First-principles data

With PBEsol, we obtain for NaLiNb2O6 in R3, No. 146 (-2% axial strain in the [0001] direction) a volume per atom of 11 Å^3/atom.
Calculations on LiScO2 in P41212 with LDA yield a volume per atom of 12 Å^3/atom.
With PBE, we obtain for Co2Ni2Cu4Al7 in P3m1, No. 156 ((0001) biaxial strain, ε = -3.6%) a volume per atom of 14 Å^3/atom.
Calculations on YFeNi4Se8 in F-43m, No. 216 with PBE yield a volume per atom of 21 Å^3/atom.
Calculations on HfTaNb2N4 in R-3m, No. 166 with PBEsol yield a volume per atom of 11 Å^3/atom.
With PBEsol, we obtain for tetragonal perovskite SnTiO3 a volume per atom of 13 Å^3/atom.
With r2SCAN, we obtain for ReB in Cmcm a volume per atom of 10 Å^3/atom.
Calculations on LiFe2OF5 in Pc with PBE+U yield a volume per atom of 11 Å^3/atom.
With PBE, we obtain for ruthenium tetraboride (RuB4) in Pnnm, No. 58 a volume per atom of 8 Å^3/atom.
With rSCAN, we obtain for CaCu5-type LaCu5 in P6/mmm, No. 191 a volume per atom of 16 Å^3/atom.
Calculations on Mg2AuAg in Fm-3m (-1.5% biaxial strain in the (111) plane) with PBE yield a volume per atom of 18 Å^3/atom.
With PET-MAD-S 1.6+D3(BJ) (machine-learned potential), we obtain for Mo2SSe2Te in P3m1 (-0.75% biaxial strain in the (0001) plane) a volume per atom of 21 Å^3/atom.